Computed values

crystal; space group; functional; result
Cr₄TiSe₈; P3̄m1; DFT (r2SCAN); "nearest neighbours (Cr–Se) 2.48 Å; nearest neighbours (Ti–Se) 2.57 Å"
Y2NiPt; Pmn21; DFT (r2SCAN); "interband ε2 (0.5 eV) 35; interband ε2 (0.75 eV) 47; interband ε2 (1 eV) 36; interband ε2 (1.25 eV) 29; interband ε2 (1.5 eV) 26; interband ε2 (2 eV) 20"
CrZr6I12; R-3; r²SCAN+rVV10; "gap slope with pressure -41.3 meV/GPa; calculated gap slope with log volume 0.89 eV; calculated least direct gap slope with log volume 0.69 eV; hydrostatic bulk modulus 21.5 GPa"
RbBa₂PaS₅; Immm; r²SCAN+rVV10; "electron density of states mass 7.6 m_e; effective density of conduction states at 300 K 5.3e+20 per cm³; distance to the next conduction band 0.01 eV; hole mass 1.5 m_e; hole density of states mass 4.0 m_e; effective density of valence states at 300 K 2e+20 per cm³"
Sr₃Rh₇P₂; R3̄m; DFT (r2SCAN); "interband ε2 (0.5 eV) 73; interband ε2 (0.75 eV) 52; interband ε2 (1 eV) 31; interband ε2 (1.25 eV) 28; interband ε2 (1.5 eV) 23; interband ε2 (2 eV) 14"
ThPt₂Si₂; P4/nmm; DFT (r2SCAN); "mean Bader charge (Th) 1.96 e; mean Bader charge (Pt) -1.74 e; mean Bader charge (Si) 0.76 e"
Mg₄Pt₅Cu; P4/mmm; DFT (r2SCAN); resistivity times mean free path along worst axis 13.3 ×10⁻¹⁶ Ω m²
PbCr₃(BO₃)₄; R32; r²SCAN+U; "electrons per atom (filled shells, B 2p) 1.0; band centre from the Fermi level (filled shells, B 2p) -5.50 eV; electrons per atom (filled shells, O 2p) 4.9; band centre from the Fermi level (filled shells, O 2p) -3.89 eV"
Sr₄Pd₄O₁₁; Pm; DFT (r2SCAN); "electrons per atom (filled shells, Pd 4d) 8.1; band centre from the valence band top (filled shells, Pd 4d) -3.50 eV; electrons per atom (filled shells, O 2p) 5.0; band centre from the valence band top (filled shells, O 2p) -2.66 eV"
Ba3AsP; P21/c; r²SCAN + SOC; "valence spin splitting 0.00 meV; valence spin splitting coefficient α 0.00 eV Å; conduction spin splitting 0.00 meV; conduction spin splitting coefficient α 0.00 eV Å"
C₂₀H₁₃NO₂; P2₁; r²SCAN+rVV10; "nearest neighbours (C–H) 1.08 Å; nearest neighbours (C–N) 1.16 Å; nearest neighbours (C–O) 1.21 Å; nearest neighbours (C–C) 1.37 Å"
Ta4Ir5Al; Pmmm; DFT (r2SCAN); "permittivity at 633 nm (ε1) 11; permittivity at 633 nm (ε2) 19"
Ca₃GaN₃; Cmcm; hybrid DFT (HSE06); calculated band gap 1.3 eV
TaNb3Se2; C2/m; DFT (r2SCAN); "unscreened plasma energy of free electrons 2.48 eV; least unscreened plasma energy over polarisations 2.14 eV; lowest plasmon 21.49 eV; sunlight absorbed by an opaque piece 43 %; daylight through a 10 nm film 23 %; width of hyperbolic range 0.00 eV"
ScZr₅Zn₄; P4/mmm; DFT (r2SCAN); bulk modulus 101 GPa
Cu₂GaAsSe₄; I4̄2m; r²SCAN + SOC; "valence spin splitting 7 meV; valence spin splitting coefficient α 0.19 eV Å; conduction spin splitting 5 meV; conduction spin splitting coefficient α 0.21 eV Å"
FeSb2; Pnnm; DFT (r2SCAN); "states at the Fermi level per eV per atom of its element (Fe 3d) 0.37; states at the Fermi level per eV per atom of its element (Sb 5s) 0.009; states at the Fermi level per eV per atom of its element (Sb 5p) 0.090"
BaLaAuTeSe₂; Cmcm; r²SCAN+rVV10 shifted to the HSE06 gap; "calculated onset above band gap 0.45 eV; onset of direct absorption at 10 per μm 2.87 eV; direct absorption at 589 nm 0.72 per μm; efficiency of an ideal solar cell 0.5 μm thick by direct absorption 17.3 %"
SbO₂F; Cc; hybrid DFT (HSE06); calculated band gap 3.2 eV
LaCuIn6; P4/mmm; DFT (r2SCAN); states at the Fermi level 0.29 per eV per atom
GeSeS; Pmm2; r²SCAN+rVV10; "elastic constant (C11) 154 GPa; elastic constant (C12) -3.9 GPa; elastic constant (C13) 8.8 GPa; elastic constant (C22) 129 GPa; elastic constant (C23) 10.4 GPa; elastic constant (C33) 27.1 GPa"
Zr2PdZn; P4/mmm; DFT (r2SCAN); volume 19 Å³/atom
CaNiSb; Pnma; DFT (r2SCAN); "plasma frequency 3.35 eV; rms Fermi velocity 4.06 ×10⁵ m/s; resistivity times mean free path 18.6 ×10⁻¹⁶ Ω m²; lowest plasma frequency 2.64 eV; highest plasma frequency 4.28 eV; resistivity times mean free path along best axis 11.0 ×10⁻¹⁶ Ω m²"
Gd₄RhCd; F4̄3m; DFT (r2SCAN); "shear modulus 27.5 GPa; Young's modulus 71.3 GPa; Poisson ratio 0.29; density 8.69 g/cm³; hydrostatic bulk modulus 58.0 GPa; universal anisotropy index 0.00"